Simulation summary

Compound & Space group & Case & Functional & Remark & Result \\
\hline
bare Ru(0001) & - & methoxo(methyl)bis(methylcyclopentadienyl)hafnium adsorbed on a full inhibitor layer of aniline (bound by aniline → C6H6N* + ½ H2; 1.9 per nm²), less one molecule per cell,, 1.57 nm² cell & transition-state theory on r2SCAN+rVV10 & not checked against measurements; with estimated vibrations & Arrhenius E_a for molecular desorption at 250 °C 1.89 eV; log10(ν_des / s⁻¹) for desorption of the intact molecule at 250 °C 21.4; log10(k_des/s⁻¹) for molecular desorption at 150 °C -1.2; log10(k_des/s⁻¹) for molecular desorption at 250 °C 3.2; log10(k_des/s⁻¹) for molecular desorption at 350 °C 6.1 \\
model SiOCH: methylated a-SiO2, 2.8 Si-CH3 nm⁻², 1.4 OH nm⁻² & - & methanesulfonic acid adsorbed, surface cell area 1.45 nm² & transition-state theory on r2SCAN+rVV10 & not checked against measurements; one patch of a glass that a learned potential made; the slab may have a lower form & Arrhenius E_a for molecular desorption at 250 °C 0.88 eV; log10(ν_des / s⁻¹) for desorption of the intact molecule at 250 °C 17.7; log10(k_des/s⁻¹) for molecular desorption at 150 °C 7.2; log10(k_des/s⁻¹) for molecular desorption at 250 °C 9.3; log10(k_des/s⁻¹) for molecular desorption at 350 °C 10.6; log10(k_des/s⁻¹) for molecular desorption at 450 °C 11.6 \\
ZnGaInO4 & P2/m, no. 10 & substitutional Mn on the Ga site (Mn_{Ga}), cation-ordered structure, total magnetic moment 2 μB for q = +2 and 3 μB for q = +1 & r2SCAN + one-dimensional multiphonon theory with HSE06 coupling & one charge would lose its carrier to a band; such values missed their lab check badly, and real capture can be far faster & direct MPE hole capture cross section at 300 K (initial charge +1) 2.1e-23 cm² \\
Ir & Fm-3m, no. 225 & strained along the (111) plane normal, no lateral cell relaxation & r2SCAN meta-GGA & past the first instability in r2SCAN & bond length d of the most stretched Ir–Ir pair at a tensile strain of 9% 2.883 Å; bond length d of the most stretched Ir–Ir pair at a tensile strain of 12% 2.939 Å; bond length d of the most stretched Ir–Ir pair at a tensile strain of 15% 2.996 Å; bond length d of the most stretched Ir–Ir pair at a tensile strain of 18% 3.053 Å; bond length d of the most stretched Ir–Ir pair at a tensile strain of 21% 3.110 Å; bond length d of the most stretched Ir–Ir pair at a tensile strain of 24% 3.168 Å \\
bixbyite In2O3 & - & substitutional C on the O site paired with substitutional Ge on the In site (C_{O}–Ge_{In}), charge +3, on the In site with 6 O at 2.13 to 2.23 Å, atom: Ge with 2 O at 1.89 to 1.91 Å and 1 C at 1.96 Å, part of the defect & PBEsol ΔSCF on r2SCAN geometries & such values missed their lab check & Ge 2p XPS chemical shift vs. Ge on the In site (q = +1) -0.24 eV \\
clean c-TaN(100) substrate, distorted, after SiH2Cl2 adsorption & - & intact molecule, surface coverage 0.65 nm^-2 & r2SCAN+rVV10 & the thin slab distorts; the surface is metastable, as it has a lower form; at best metastable, as a reacted form is lower in r2SCAN+rVV10 & net atoms-in-molecules (Bader) charge on the adsorbate 0.04 e; Δφ upon adsorption 0.22 eV \\
F at the Σ3 (111)[1-10] symmetric tilt grain boundary in fcc Cu & - & one solute atom per 0.66 nm² & r2SCAN meta-GGA & only its sign was checked against measurements & change in ideal work of separation per segregant atom, Rice-Wang thermodynamic model, segregant at its most favourable site on either fracture surface (negative if embrittling) -2.43 eV; change in work of separation per unit area (solute at its most stable site on either fracture surface) -0.59 J/m^2 \\
Si27C18O45H54 model of porous organosilicate glass (SiCOH) with two methyls for every three silicon atoms & - & reaction Si-CH3 + HF → Si-F + CH4 of one molecule with one Si-CH3 bond, single site chosen for a low-energy product: bond length 1.84 Å, Si under attack with 3 O and 1 C neighbors, departing C with 3 H and 1 Si neighbors and angles to the bond of 109°, 111° and 113° & r2SCAN+rVV10 & not checked against measurements; the glass is a bond-switching model & reactant complex energy with respect to the isolated molecule and the empty glass -0.22 eV \\
c-Si & - & B-vacancy complex (B_{Si}–Va_{Si}), charge -1, spin 1, about C3v symmetry, nucleus: Si with 4 Si at 2.36 to 2.37 Å, 2.37 Å from the atom with the most spin, mean of 6 alike & PBEsol on HSE06 geometries & - & Voronoi spin population of the atom 0.047 electrons \\
Ti(NH)I(a) → TiNI(a) + H(a) on TiN(100)-N/Ti & - & - & r2SCAN+rVV10//rev-vdW-DF2 & the same calculation in rev-vdW-DF2 missed its lab check; the barrier may be too low, as DFT didn't follow the whole path & reaction barrier measured from the adsorbed reactant 0.97 eV \\
surface reaction CH2CHCH2_ads → CH2CHCH_ads + H_ads on single-crystal Rh(211) & - & - & rev-vdW-DF2 & not checked against measurements & surface reaction energy ΔE, each adsorbate in its own cell 0.26 eV \\
amorphous In-Ga-Zn oxide (In:Ga:Zn = 2:1:2) & - & Ga atom (with a share of the trapped electrons; neighbours O at 1.84, 1.85, 1.86 and 1.89 Å; nearest metal Ga at 2.96 Å; 2.4 Å from the defect) at an O vacancy (charge 0; the missing O was bonded to 1 In, 1 Ga and 1 Zn; nearest metals Zn at 1.7 Å, In at 1.8 Å, Ga at 2.4 Å, Zn at 2.9 Å and In at 3.2 Å) & LAK on r2SCAN geometries & such values missed their lab check; a learned potential made the glass & ⁷¹Ga quadrupole coupling constant (C_Q) 34.6 MHz; EFG tensor asymmetry 0.33 \\